Calculated properties

AlN, $\mathrm{Re_{Al}}$ defect / HSE06 / closest rhenium–nitrogen distance, charge state -2 1.85 Å / displacement of Re from the lattice site in charge state -2 0.65 Å
gas-phase reaction ZnCl(NEtMe) → ZnHCl + MeN=CHMe / ωB97M-V//PBE0-D3(BJ) (remark: not checked against measurements) / ΔH$_{rxn}$ at 298 K 71.9 kJ mol⁻¹ / reaction Gibbs free energy at 298 K and 1 bar 28 kJ mol⁻¹ / reaction Gibbs free energy at 500 K and 1 bar -4 kJ mol⁻¹ / reaction Gibbs free energy at 700 K and 1 bar -37 kJ mol⁻¹
splitting of CH$_{3}$OH* into co-products CH$_{3}$* and OH* on the (0001) face of cobalt / harmonic transition-state theory on RPBE//rev-vdW-DF2 (remark: the path may rise further; a lower path, on which other bonds change too, may exist; only an estimate, as no saddle converged) / log10 of the forward rate coefficient in s⁻¹ at 200 °C -0.6 / log10 of the forward rate coefficient in s⁻¹ at 300 °C 1.5 / log10 of the forward rate coefficient in s⁻¹ at 400 °C 3.0 / 300 °C reverse rate constant per site at unit coverages, log10(k/s⁻¹) -3.1 / common logarithm of the reaction probability per molecule striking the surface from the gas at 300 °C -14.8
imidazole adsorbed on amorphous Al2O3 with 7.2 OH per nm², undissociated, 0.90 molecules/nm² / rev-vdW-DF2//r2SCAN+rVV10 (remark: not checked against measurements; one small patch, and a learned potential made the glass; the surface is metastable, as it has a lower form) / E$_{ads}$ (negative for stable adsorption) -1.45 eV